Simulation summary

Calculations on CsCu2Br3 (Cmcm) with SevenNet-0 (machine-learned potential) yield a formation enthalpy of -0.90 eV/atom. With PET-OMat-S (machine-learned potential), we obtain for monoclinic TiV3Mn4 (C2/m) a formation enthalpy of -0.32 eV/atom. Calculations on monoclinic In3NAsSb (Cm) (Cm order with 56% unlike pairs) with HSE06 hybrid DFT (remark: doubtful: it includes the strain energy of another functional's geometry) yield a formation enthalpy of 0.10 eV/atom. Calculations on trigonal ordered Hf0.25Zr0.75P (P-3m1) (P-3m1 order with 20% unlike pairs) with r2SCAN meta-GGA yield a formation enthalpy of -1.53 eV/atom. With rev-vdW-DF2, we obtain for hexagonal TaRe3Se6Te2 (P-6m2) a formation enthalpy of -0.12 eV/atom. With r2SCAN meta-GGA, we obtain for Au3Sc3S3Te2Se (Cm) a formation enthalpy of -1.07 eV/atom. Calculations on rhombohedral Li3NbS3Se (R3m) with DFT-LDA (remark: doubtful: it includes the strain energy of another functional's geometry) yield a formation enthalpy of -1.12 eV/atom. Calculations on orthorhombic Cd2SnS3 (Immm) with r2SCAN meta-GGA yield a formation enthalpy of -0.60 eV/atom. With r2SCAN meta-GGA, we obtain for cubic SrVF6 (Fm-3m) a formation enthalpy of -3.53 eV/atom. Calculations on tetragonal ordered Fe3Ga0.5In0.5 (P4/mmm) with BEEF-vdW yield a formation enthalpy of 0.02 eV/atom. Calculations on CaMnSb2 (P4/nmm) with PET-OMat-S (machine-learned potential) yield a formation enthalpy of -0.39 eV/atom. With GGA-PBEsol, we obtain for monoclinic KSiN5O2 (P2_1/c) a formation enthalpy of -0.42 eV/atom. Calculations on trigonal ZrTiSnS6 (P3m1) with HSE06 hybrid DFT (remark: doubtful: it includes the strain energy of another functional's geometry) yield a formation enthalpy of -1.16 eV/atom. With HSE06 hybrid DFT, we obtain for tetragonal CaTi2In4 (I4/mmm) a formation enthalpy of -0.28 eV/atom. With GGA-PBEsol, we obtain for monoclinic Pb3Hg3S2Se4 (Cm) a formation enthalpy of -0.26 eV/atom. With optPBE-vdW, we obtain for rhombohedral FeCu2Au (R-3m) a formation enthalpy of 0.16 eV/atom.